Calculated properties

| formula | space group | case | functional | remark | result |
|---|---|---|---|---|---|
| B1 In1 P1 Sb1 | R3m | biaxial ε∥ = +1.5%, (0001) plane | DFT (PBEsol) | - | longitudinal wave velocity of the polycrystalline aggregate 4.960 km/s; transverse elastic wave velocity in the polycrystal 2.921 km/s; elastic Debye temperature θD 343.9 K |
| Li2 O1 | Fm-3m | biaxial ε∥ = -1.2%, (111) plane | DFT (PBEsol) | doubtful | lattice thermal conductivity at 300 K, averaged over x, y and z 23.71 W/(m·K); κL perpendicular to c at 300 K 24.47 W/(m·K); lattice thermal conductivity in the c direction at 300 K 22.20 W/(m·K); isotopically pure lattice thermal conductivity κ_pure at 300 K, averaged over x, y and z 24.59 W/(m·K) |